First-principles data

Task: estimate the transition-state theory on RPBE//r²SCAN+rVV10 result for the reaction (O)2Zr(C5H5)(NMe2)* + H2O → (O)2Zr(C5H5)(OH)* + HNMe2 (co-reactant's ligand exchange; following O-H* + ZrCp(NMe2)3 → O-Zr(C5H5)(NMe2)2* + HNMe2 and then O-H* + O-Zr(C5H5)(NMe2)2* → (O)2Zr(C5H5)(NMe2)* + HNMe2; the grafted Zr is bonded to two O of the surface) on a-SiO2 (4.1 OH/nm²) (1.45 nm² cell) (remark: r2SCAN+rVV10 missed its lab check on barriers; a higher saddle may lie on the way; one patch of a glass that a learned potential made; the reference surface relaxed to a lower form).
Answer: log10 of the gas-surface reaction rate per available site (s⁻¹) at a reactant partial pressure of 1 Torr and 100 °C -3.4, log10 of the gas-surface reaction rate per available site (s⁻¹) at a reactant partial pressure of 1 Torr and 200 °C -2.3, log10 of the gas-surface reaction rate per available site (s⁻¹) at a reactant partial pressure of 1 Torr and 300 °C -1.6, log10 of the gas-surface reaction rate per available site (s⁻¹) at a reactant partial pressure of 1 Torr and 400 °C -1.0, log10 k for the surface reaction of the adsorbed reactant (k in s⁻¹, 100 °C) 1.9 and log10 k for the surface reaction of the adsorbed reactant (k in s⁻¹, 200 °C) 3.8